[LDA on PBEsol geometries] amorphous phase of CuAl2, prepared by the melt-quenching technique (remark: a learned potential made the glass): density of states at the Fermi level = 0.34 states/(eV atom), energy above the I4/mcm crystal = 0.124 eV/atom
[PBEsol + non-self-consistent spin-orbit coupling on rescaled r2SCAN geometries] molybdenum phosphide (P-6m2), freestanding 2.39-nm-thick (0001)-oriented thin film, 15-layer slab, Mo-terminated on both sides: density of states at the Fermi level = 0.532 states/(eV atom)
[PBEsol + non-self-consistent spin-orbit coupling on rescaled r2SCAN geometries] osmium (P63/mmc), freestanding 3.02-nm-thick (0001)-oriented thin film, thickness of 14 atomic planes: density of states at the Fermi level = 0.680 states/(eV atom)
[RPBE on rescaled r2SCAN geometries] titanium disilicide (Fddd), freestanding 1.49-nm-thick (001)-oriented thin film, thickness of 7 atomic layers, lattice parameters ordered a < b < c: density of states at the Fermi level = 0.452 states/(eV atom)
[r2SCAN on PBEsol geometries] ScAl (Pm-3m), randomly distributed Sc vacancies, 6.1 defects per 100 lattice sites, i.e. 12% of the Sc sublattice: density of states at the Fermi level = 0.48 states/(eV atom)
[r2SCAN on PBEsol geometries] scandium trialuminide (Pm-3m), randomly distributed Al vacancies, 12.0 defects per 100 lattice sites, i.e. 16% of the Al sublattice: density of states at the Fermi level = 0.42 states/(eV atom)
[PBEsol on rescaled r2SCAN geometries] titanium trialuminide (I4/mmm), free-standing [100] NW (diameter 0.79 nm), D022 structure, 12 atoms per repeat, as Al9Ti3: density of states at the Fermi level = 1.02 states/(eV atom)
[RPBE on rescaled r2SCAN geometries] Cu (Fm-3m), free-standing 3.93 nm thick (100) film, 22 atomic layers: density of states at the Fermi level = 0.318 states/(eV atom)
[r2SCAN on PBEsol geometries] tantalum nitride (P-6m2), carbon atoms randomly occupying nitrogen lattice sites, 11.8 defects per 100 lattice sites, i.e. 24% of the N sublattice: density of states at the Fermi level = 0.42 states/(eV atom)
[PBEsol on rescaled r2SCAN geometries] Ag (Fm-3m), free-standing 0.98 nm diameter [111] nanowire, 31 atoms per repeat: density of states at the Fermi level = 0.411 states/(eV atom)
[PBEsol on rescaled r2SCAN geometries] ruthenium monosilicide (Pm-3m), free-standing [100] NW (diameter 0.93 nm), 16-atom Ru8Si8 repeat unit (remark: functionals differ widely on its moments; its moments gain little, and may vanish with more k-points): density of states at the Fermi level = 0.792 states/(eV atom)
[PBEsol on rescaled r2SCAN geometries] iridium (Fm-3m), freestanding 0.19-nm-thick (100)-oriented thin film, thickness of 1 atomic plane (remark: the relaxation wasn't fully converged; functionals differ widely on its moments): density of states at the Fermi level = 2.83 states/(eV atom)
[LDA on PBEsol geometries] amorphous phase of Cu80Si20, prepared by the melt-quenching technique (remark: a learned potential made the glass): density of states at the Fermi level = 0.25 states/(eV atom)
[r2SCAN on PBEsol geometries] iridium monosilicide (Pnma), atomic site-swapping disorder, chemical long-range order 0.50 on a scale from 0 for random to 1 for ordered (remark: the lattice partly rebuilt itself on relaxing; a cell changed shape, which a film might not allow; not fully relaxed): density of states at the Fermi level = 0.33 states/(eV atom), energy above the perfect crystal = 0.340 eV/atom
[PBEsol] RhAl (Pm-3m), randomly placed interstitial C atoms, 6.1 per 100 lattice sites (remark: a cell changed shape, which a film might not allow): density of states at the Fermi level = 0.33 states/(eV atom)
[PBEsol on rescaled r2SCAN geometries] titanium nitride (Fm-3m), freestanding 0.42-nm-thick (100)-oriented thin film, thickness of 2 atomic planes: density of states at the Fermi level = 0.560 states/(eV atom)
[r2SCAN] ruthenium aluminide (Pm-3m), freestanding 0.75-nm-thick (100)-oriented thin film, 5 atomic layers thick, Al-terminated top and bottom, top side covered with 5.6 ordered Cl adatoms per nm²: density of states at the Fermi level (per atom of the conductor) = 0.370 states/(eV atom)
[PBEsol + non-self-consistent spin-orbit coupling on rescaled r2SCAN geometries] molybdenum disilicide (I4/mmm), free-standing [100] NW (diameter 1.65 nm), 51-atom Mo17Si34 repeat unit (remark: functionals differ widely on its moments; its moments gain little, and may vanish with more k-points): density of states at the Fermi level = 0.442 states/(eV atom)
[PBEsol on rescaled r2SCAN geometries] Ta (Im-3m), free-standing 0.44 nm diameter [110] nanowire, 4 atoms per repeat (remark: run without spin, though it may be magnetic): density of states at the Fermi level = 1.19 states/(eV atom)
[PBEsol on rescaled r2SCAN geometries] aluminum (Fm-3m), freestanding 1.15-nm-thick (111)-oriented thin film, 5 layers of atoms, upper face decorated with ordered oxygen adatoms at an areal density of 7.3 nm⁻²: density of states at the Fermi level (per atom of the conductor) = 0.410 states/(eV atom)
[PBEsol on rescaled r2SCAN geometries] WSi2 (I4/mmm), free-standing 1.26 nm diameter [100] nanowire, 30 atoms per repeat, as W10Si20: density of states at the Fermi level = 0.488 states/(eV atom)
[RPBE on rescaled PBEsol geometries] cobalt aluminide (Pm-3m), free-standing [111] NW (diameter 1.06 nm), 38-atom Al19Co19 repeat unit: density of states at the Fermi level = 0.694 states/(eV atom)
[LDA on PBEsol geometries] niobium disilicide (P6222), atomic site-swapping disorder, chemical long-range order 0.90 on a scale from 0 for random to 1 for ordered: density of states at the Fermi level = 0.38 states/(eV atom), energy above the perfect crystal = 0.130 eV/atom
[LDA on PBEsol geometries] molybdenum (Im-3m), phosphorus atoms randomly occupying molybdenum lattice sites, N_defects/N_sites = 3.0/100: density of states at the Fermi level = 0.59 states/(eV atom)